DFT results

| compound | symmetry | case | theory | remark | result |
|---|---|---|---|---|---|
| bare Si(111), with adatoms and rest atoms (2×2) | - | recoil ejection of Si from the surface, kick along the outward normal to the Si atom, which has 3 Si-Si bonds to the surface and lies 0.70 Å below the highest atom, 1.54 nm² cell at 0 K | RPBE on r2SCAN geometries | the same calculation in r2SCAN missed its lab check on differences between elements' cohesive energies | frozen-geometry removal energy E_rem of neutral Si 5.97 eV |
| gaseous Si(vinyl)Cl2⁺ | - | singlet, cation of: dichloro(vinyl)silicon | ωB97X-D3(BJ) | - | vibrational zero-point energy 1.291 eV; lowest harmonic wavenumber ν̃_min 99 cm-1; highest harmonic vibrational frequency 3259 cm-1 |
| SiO2 on Si(110) (model 2) | - | O atom (bonded to 3 Si at 1.77 to 1.91 Å; 1.8 Å from the defect's centre; 3.1 Å into the amorphous SiO2 from the interface) at a Si dangling bond (backed by three O) (charge +1; 3.2 Å into the amorphous SiO2 from the interface) in a stack | HSE06 ΔSCF | atoms' shifts narrowly missed their lab check; one small model of the interface | defect-induced shift in the O 1s binding energy of the same atom 2.44 eV |
| reactant complex of the gas-phase protolysis WH2Cp2 + HCOOH → WH(HCOO)Cp2 + H2 | - | spin-zero state | ωB97X-D3(BJ) | - | W-H internuclear distance for the bond broken in going from reactants to products 1.71 Å; Mayer bond order of the W–H bond broken in the reaction 0.88; H-O internuclear distance for the bond broken in going from reactants to products 1.00 Å; Mayer bond order of the H–O bond broken in the reaction 0.88; separation of the tungsten and oxygen atoms between which the reaction forms a bond 3.68 Å; Mayer bond index of the W-O bond that the reaction creates 0.00 |
| In-Ga-Zn oxide (amorphous, 1:3:6 metal atomic ratio) | - | O atom (bonded to 1 Ga and 2 Zn; 3.81 Å from the defect) at interstitial H (charge +1; as a hydroxyl; nearest metals Ga at 2.4 Å, Zn at 2.6 Å, Zn at 2.7 Å, Zn at 2.8 Å and Ga at 3.2 Å) | LAK on r2SCAN geometries | such values missed their lab check; a learned potential made the glass | electric quadrupole coupling constant C_Q of the O-17 nucleus 2.24 MHz |
| chlorinated rutile TiO2(110) (2.6 terminal Cl/nm², 2.6 bridging Cl/nm²) | - | etch step *TiCl2 + *O + HF(g) + HF(g) → *TiCl2-F + *O-H + HF(g) (HF splitting its H-F bond over TiCl2 and O, with a second HF as the proton's relay), initial bond lengths of one Ti at the site: Ti–O 1.83, 1.84, 1.96, 2.01 Å and Ti–Cl 2.47, 2.50 Å, 1.15 nm² cell | r2SCAN+rVV10 | includes the strain of a crowded layer; other bonds change too; sensitive to the slab's thickness; the product isn't quite the equation's | ZPE(separated products) − ZPE(separated reactants) 0.14 eV |
| reaction MoH(NH3)Cp2* → MoHCp2* + NH3* on Mo/N-terminated β-Mo2N(001) | - | - | harmonic transition-state theory on rev-vdW-DF2 | this method missed its lab check on barriers | 200 °C forward rate constant, log10(k/s⁻¹) 7.8; 300 °C forward rate constant, log10(k/s⁻¹) 8.9; 400 °C forward rate constant, log10(k/s⁻¹) 9.6 |
| an isolated pair of neutral Cs and Os atoms | - | lowest electronic state found, spin-unrestricted | scalar-relativistic r2SCAN | - | N↑ − N↓ at 0.4 Å separation 1; N↑ − N↓ at 0.45 Å separation 1; N↑ − N↓ at 0.5 Å separation 1; N↑ − N↓ at 0.6 Å separation 1; N↑ − N↓ at 0.7 Å separation 1; N↑ − N↓ at 0.8 Å separation 1 |
| Al adatom layer on the (211) face of iridium | - | lateral cell area: 1.09 nm² | rev-vdW-DF2 | - | φ (coverage 7.3 nm⁻²) 4.55 eV; Δq_Bader per adsorbate (mean, negative for electron gain) at 7.3 nm⁻² 1.40 e; φ (coverage 11.0 nm⁻²) 4.46 eV; Δq_Bader per adsorbate (mean, negative for electron gain) at 11.0 nm⁻² 1.29 e; φ (coverage 14.6 nm⁻²) 4.51 eV; Δq_Bader per adsorbate (mean, negative for electron gain) at 14.6 nm⁻² 1.11 e |
| AlMe3 adsorbed on α-cristobalite SiO2(101) with 4.9 F per nm² | - | not dissociated, surface concentration 0.61E14 cm-2 | rev-vdW-DF2//r2SCAN+rVV10 | not checked against measurements | ΔE_ads relative to ½ Al2(CH3)6(g) 0.04 eV |
| dissociation of adsorbed CH3C(CH2)N into CH2C(CH2)N* and H* on Al-terminated θ-CuAl2(001) | - | - | optB88-vdW//rev-vdW-DF2 | the same calculation in rev-vdW-DF2 missed its lab check; the surface itself rearranges | Ea from the adsorbed reactant 1.01 eV |
| gas-phase reaction CoCp2 + Si(OH)(NH2)3 → Co(OSi(NH2)3)Cp + CpH | - | second reactant: a molecular model of a silanol on nitride; surface modeled: silicon nitride | transition-state theory with Eckart tunneling on ωB97M-V//ωB97X-D3(BJ) | not checked against measurements; another of the model's groups binds in the highest saddle, which may lie too low; needs a change of spin, so may be far slower | log10 of the reaction probability per collision (100 °C, quartet path, high-pressure limit) -12.0; log10 of the reaction probability per collision (200 °C, quartet path, high-pressure limit) -10.7; log10 of the reaction probability per collision (300 °C, quartet path, high-pressure limit) -9.8; log10 of the reaction probability per collision (400 °C, quartet path, high-pressure limit) -9.2 |
| perovskite-phase SrTiO3 with Ta occupying 1 of the Ti sites and N occupying 1 of the O sites in 4 formula units | - | zero-stress geometry in P4, lowest-energy atomic arrangement found, axes chosen so that apc ≤ bpc ≤ cpc | r2SCAN+rVV10 | not checked against measurements | a-axis length 3.901 Å; cell length b 3.901 Å; c lattice parameter 3.990 Å; volume per formula unit 60.71 Å³; average M–X–M angle between connected octahedra 170.5 ° |
| pentatitanium trisilicide | P63/mcm | hop of a host Ti atom into an adjacent Ti vacancy, Ti(4d) → Ti(6g), d = 3.12 Å, Δr = (-0.08, 0.33, 0.25) in fractional coordinates | RPBE + a wind-force scattering model | the same calculation in r2SCAN missed its lab check; may be far off, as the crystal has few carriers; its sign is often wrong in transition metals | electron-wind parameter K = ρZ_wind for I ∥ jump vector, counted negative when the wind drives the atom along the electron flow 102 μΩ-cm |
| HfO2/SiO2 on Si0.75Ge0.25(001) strained to Si | - | mean line of the regular Si atoms inside the Si0.75Ge0.25 in a stack | PBEsol ΔSCF on HSE06 geometries | one small model of the interface; the alloy is an ordered stand-in | energy separation between the Si 2p core level and the Si0.75Ge0.25 VBM, after calibration to one experimental XPS peak 99.83 eV |
| the reaction Co(acac)2(g) + 2 SiH4(g) → CoSi2(s) + CH3CHCHC(CH3)O(g) + CH3CCH(g) + HCHO(g) + CO(g) + 3 H2(g) + H2O(g) | - | acac: acetylacetonate | rev-vdW-DF2 | this method missed its lab check, putting depositions too far uphill | electronic energy of reaction 2.15 eV; free energy change of the reaction at 200 °C, 1 bar of each gas -1.65 eV; free energy change of the reaction at 300 °C, 1 bar of each gas -2.39 eV; free energy change of the reaction at 400 °C, 1 bar of each gas -3.12 eV |
| NH2/NH-terminated amorphous Si3N4 (4.3 NH2/nm², 4.3 NH/nm²) | - | reaction N-H* + WF6 → N-WF5* + HF at a full inhibitor layer of acetylacetone (enol) (bound by Hacac + NH2* → C5H7O2* + NH3; 3.4 per nm²), less one molecule per cell,, A = 1.16 nm², P = 10 Pa | transition-state theory on rev-vdW-DF2//r2SCAN+rVV10 | not checked against measurements; from a constrained structure, not a true saddle; its edge-sharing tetrahedra may be unusually reactive; one patch of a glass that a learned potential made; the slab has a lower form; with estimated vibrations | Arrhenius activation energy of the reaction from the adsorbed state at 400 °C 1.56 eV; log10 of the first-order rate constant for reaction of the adsorbed species, in s⁻¹, at 400 °C 1.0; lg(k_rev/s⁻¹), T = 400 °C 12.9; log10 of the reaction probability at 400 °C -12.8 |
| titanium disilicide | Fddd | W_i defect | optB86b-vdW on r2SCAN geometries | not checked against measurements; it pushes an atom of Ti off its site | W defect formation energy (reference: elemental bulk W) 3.13 eV |
| capacitor stack at 0 V (film: wurtzite AlN (0001), both electrodes: N-terminated WN (0001)) | - | 8-cation-layer film, WN electrodes (NiAs structure) strained to the film's lattice, monodomain, sharp interfaces | LDA on r2SCAN+rVV10 geometries | the same calculation in HSE06 missed its lab check; an electrode reconstructed; sensitive to spin | conduction-band offset from the electrode Fermi level (P away from the interface) 3.53 eV; Φn (P pointing toward the interface) 3.61 eV; depth of the valence-band maximum below the electrode Fermi level (P away from the interface) 0.79 eV; hole Schottky barrier height with polarization pointing toward the interface 0.71 eV |
| gas-phase reaction AlH2(iPr-amd) → AlH2(CH3) + CH3CH(CH3)NCNCH(CH3)CH3 | - | iPr-amd: N,N'-diisopropylacetamidinate | r2SCAN-D4//PBE0-D3(BJ) | the same calculation in ωB97M-V missed its lab check on main-group barriers; the saddle lies below the separated products; a bond opens before this saddle, over an unknown barrier | activation enthalpy at 298 K (one step) 228.3 kJ mol⁻¹ |
| amorphous In-Zn mixed oxide with a molar In-to-Zn ratio of 1:1 | - | O atom (bonded to 2 In and 2 Zn at 1.98 to 2.16 Å), non-defective cell, melt-quench realization 2 | HSE06 on r2SCAN geometries | such values missed their lab check; a learned potential made the glass | electric quadrupole coupling constant C_Q of the O-17 nucleus 1.84 MHz |
| CO neutral loss (MoBr(CO)3⁻ → MoBr(CO)2⁻, gas phase) | - | - | ωB97M-V//ωB97X-D3(BJ) | not checked against measurements | 0 K dissociation energy 2.61 eV |
| amorphous In-Ga-Zn oxide (In:Ga:Zn = 3:1:1) | - | Zn atom (bonded to 4 O; 3.74 Å from the defect) at an O vacancy holding one H (charge -1; as H on metal; the missing O was bonded to 3 In and 1 Ga; nearest metals Ga at 1.7 Å, In at 2.4 Å, In at 2.6 Å, In at 2.9 Å and In at 3.4 Å) | DFT-r2SCAN | such values missed their lab check; a learned potential made the glass; it may ionize in a larger cell; metals trap two of the electrons, and in HSE06 such forms are almost never as stable as charge +1; includes a lasting rearrangement of the glass | ⁶⁷Zn quadrupole coupling constant (C_Q) 39.7 MHz; EFG tensor asymmetry 0.22 |
| tantalum mononitride | P-6m2 | Al solute, rich limits from the elemental reference phases or the onset of spontaneous vacancy formation, neglecting secondary compound phases | optB86b-vdW on r2SCAN geometries | not checked against measurements | Ta-rich equilibrium activation enthalpy of interstitial diffusion, with its most stable site as the zero of energy 9.41 eV; N-rich equilibrium activation enthalpy of interstitial diffusion, with its most stable site as the zero of energy 12.08 eV |